Simulation summary

We ran r²SCAN on MgZnAs2 (#19) and found that its density is 4.78 g/cm³ and its cohesive energy is 2.61 eV/atom.